Task: estimate the PET-MAD-S 1.6 (machine-learned potential) result for face-centered cubic Pt.
Answer: compression modulus 215 GPa
As measured, it has a bulk modulus of 276 GPa (fcc).

Q: What does PET-OMAD-S (machine-learned potential) give for Ta [Im-3m] (at 4 GPa)?
A: The compression modulus is 191 GPa.
Experiment gives Ta (bcc, Im-3m) a bulk modulus of 192 GPa (Vinet fit, Ar pressure medium, high-pressure XRD).

Q: What does MACE-MPA-0 (machine-learned potential) give for VPdSi [P4/nmm] (remark: doubtful: the cell is unstable against strain in DFT)?
A: The compression modulus is 160 GPa.

Task: estimate the LDA result for AuAgCd2 [Fm-3m, No. 225].
Answer: compression modulus 126 GPa

Task: estimate the PBEsol result for Na4HCl3 [Pm-3m].
Answer: compression modulus 25 GPa

Task: estimate the PET-OMat-S (machine-learned potential) result for LiHgAs [F-43m, No. 216].
Answer: compression modulus 46 GPa

Task: estimate the PBEsol result for GaAlSb2 [I-42d, No. 122].
Answer: compression modulus 53 GPa

Q: What does PBEsol give for scheelite SrWO4 [I41/a]?
A: The compression modulus is 72 GPa.
Measurements on it find a bulk modulus of 64 GPa.